{"formula": "bare, unpassivated (0001) surface of the α polymorph of Al2O3", "case": "surface Al atom (bonded to 3 O, and to Br of the adsorbate; 0.4 Å above the adsorbate-free surface's top heavy atom; one of 3 alike) beside reacted SiBr4 (split into Br3Si (on Al and O) and Br (on Al)), coverage = 0.73/nm2", "xc": "PBEsol ΔSCF on r2SCAN+rVV10 geometries", "remark": "its lab check passed, but had no case like this; its calibration, in a metal, may not carry over; other products may be lower", "Al 2p3/2 XPS binding energy referred to the vacuum level of the surface before adsorption and calibrated to a single measured peak [eV]": 79.05}